Calculated properties

| crystal | case | functional | remark | ⟨M–N⟩ bond length of 3-coordinated N at the negative polar (P⁻) termination [Å] | average partial charge (Bader) of N with cation coordination number 3 at the negative polar surface [e] | average cation–NH bond length for 3-fold coordinated NH on the negative polar surface [Å] | mean Bader charge on NH bonded to 3 cations at the negative polar face [e] |
|---|---|---|---|---|---|---|---|
| a free-standing (0001) film of 2 cation layers cut from wurtzite (P63mc) AlN | 2×2 cell, with 3 × (OH⁻ added on the positive face and H⁺ added on the negative face) per 33 Å² cell | r2SCAN+rVV10 | not checked against measurements; it may have no barrier to the lower form; only metastable | 1.81 | -2.36 | 1.91 | -1.63 |